DFT results

| Compound | Method | Remark | Result |
|---|---|---|---|
| CH₂NH* → CH₂N* + H* on Mo(111) | harmonic transition-state theory on rev-vdW-DF2 | this method missed its lab check on barriers | log10 kf(200 °C) in s⁻¹ 3.4; log10 kf(300 °C) in s⁻¹ 5.1; log10 kf(400 °C) in s⁻¹ 6.3; log10 of the backward rate constant in site⁻¹ s⁻¹ at 300 °C and unit coverages 0.9; log10 of the reaction probability per incident gas molecule at 300 °C 0.0 |
| the reaction CH2N* → HCN* + H* on Ru(10-11) | harmonic transition-state theory on optB88-vdW//rev-vdW-DF2 | the same calculation in rev-vdW-DF2 missed its lab check on barriers | log10 kf(200 °C) in s⁻¹ 9.2; log10 kf(300 °C) in s⁻¹ 9.9; log10 kf(400 °C) in s⁻¹ 10.4; log10 of the backward rate constant in site⁻¹ s⁻¹ at 300 °C and unit coverages 6.8 |